DFT results

ordered FeSi0.5Ge0.5 in No. 123 / WC (remark: doubtful: it includes the strain energy of another functional's geometry) / FeSi–FeGe mixing energy (Pm-3m endmembers as reference) 38.52 meV atom⁻¹